Compound	Space group	Case	Theory	Remark	Result
MgRh5	R32	at 12 gigapascals	LDA	-	density of states within about 0.2 eV of the Fermi level 1.289 states/eV per atom
Au3VTe4	P-43m	-	LDA	doubtful	mean electron mass 1.24 m_e
Ba2CuSe3	Immm	-	PBEsol	-	bulk modulus 44 GPa
Bi3SbIn4O12	Pm	-	HSE12	-	mean electron mass 0.63 m_e
Ga7P4As2Sb	R3m	-	PET-OMat-S (machine-learned potential)	-	elastic constant C44 35.20 GPa; Poisson's ratio (Hill average) 0.244; Vickers hardness (empirical estimate) 5.908 GPa; longitudinal speed of sound in a polycrystal 5.021 km/s; transverse speed of sound in a polycrystal 2.923 km/s; elastic Debye temperature 340.0 K
ordered BeCd0.5Hg0.5S2	I-4	-	PET-OMat-S+D3(BJ) (machine-learned potential)	-	energy of formation -0.77 eV/atom
SbRhF6	R-3	-	HISS	-	calculated smallest direct gap 4.072 eV
SrInBi	P3m1	-	PET-OMat-S (machine-learned potential)	-	energy of formation -0.49 eV/atom
ErLuV2O8	I-4	-	r2SCAN	-	largest spin moment on one atom 2.961 μB
ordered Li2Sn0.5Si0.5S3	Cm	-	SevenNet-0+D3(BJ) (machine-learned potential)	-	lowest optical phonon at the zone centre (negative if imaginary) 61.70 cm⁻¹
SnS2	R-3m	+1.6% biaxial strain in the (0001) plane, other dimensions held	HSE06+D3(BJ)	-	lowest optical phonon at the zone centre (negative if imaginary) 26.46 cm⁻¹
chalcopyrite MgGeP2	-	(100)-plane biaxial strain: -2%	r2SCAN	without LO-TO splitting	top optical phonon 398 cm-1